DFT results

crystal, case, method, remark, AEA [eV], vertical electron detachment energy of the anion [eV]
gaseous MoO2(NMe2)2, name: bis(dimethylamido)dioxomolybdenum, B2GP-PLYP-D3(BJ)//ωB97X-D3(BJ), not checked against measurements, 0.68, 1.35